InAl3C3 (P-6m2) by DFT-LDA => volume 13.2 Å³ per atom
YAlN2 (P3m1) by HSE06 hybrid DFT => computed smallest direct gap 3.623 eV
YTaFe4 (P-6m2), ferromagnetic order by GGA-PBE => net magnetic moment 1.03 μB per atom
ordered In0.75Ga0.25Se0.5S0.5 (P3m1) by r2SCAN meta-GGA => hole mass (harmonic mean over directions) 0.296 m_e
ScFeNiSi3 (I4/mmm) by GGA-PBE => lattice constant a 3.843 Å, lattice constant c 23.45 Å
TiAlN2 (P3m1) by GGA-PBEsol => density of states within about 0.2 eV of the Fermi level 0.214 states/eV per atom, shear modulus (Hill average) 85.77 GPa, Young's modulus (Hill average) 225.4 GPa, elastic constant C11 331.9 GPa, elastic constant C12 151.5 GPa, elastic constant C13 136.0 GPa [experiment: Ti0.5Al0.5N (alloy): Young's modulus 450 GPa (film, sputtered coating, approximate value, residual stress -1.5 GPa)]
Co2Ni (P4/nmm) by DFT-LDA => net magnetic moment 1.23 μB per atom
Fe6GeAs (R-3m) by PET-OMat-S (machine-learned potential) => elastic constant C44 57.95 GPa
Ga2AlBAs4 (Pm) by HSE06@PBE => computed band gap 0.89 eV
In3B5As8 (Pm) by DFT-LDA (remark: doubtful: it includes the strain energy of another functional's geometry) => formation energy 0.28 eV per atom
anti-NiAs-type niobium nitride by GGA-PBEsol => lowest optical phonon at the zone centre (negative if imaginary) 178.3 cm⁻¹
CsTlTiF6 (P3m1) by DFT-LDA (remark: doubtful) => hole mass (harmonic mean over directions) 2.658 m_e
ZrTi3N4 (Pm-3m), -1% uniaxial strain along [001] by LDA (VWN) => computed band gap 0.00 eV
MgHgS2 (R3m), -3% biaxial strain in the (0001) plane by GGA-PBEsol => computed smallest direct gap 0.736 eV
CdCo7O8 (Cm) by r2SCAN meta-GGA => largest spin moment on one atom 2.570 μB
paraelectric LiNbO3 (R-3c) by DFT-LDA => computed band gap 2.51 eV [experiment: LiNbO3 (R3c): optical gap 3.8 eV (single crystal, approximate, absorption edge at 330 nm)]